Crystal; Space group; Case; Functional; Remark; Calculated E_gap [eV]; measured
TiWAl6; C2/m; +3% uniaxial strain along [010]; r²SCAN; -; 0.0; -
Sn3Ge3Si2; P3m1; -; HSE06; doubtful: the k-points may have missed a band edge, or a crossing of bands; 0.3; -
zincblende beryllium selenide; F-43m, No. 216; -3.6% uniaxial strain along [111]; PBE+SOC; -; 2.2; unstrained BeSe (F-43m): band gap = 4.2 eV
AlGaSe3; C2/m, No. 12; at 1 GPa; HSE06@PBE; -; 1.0; -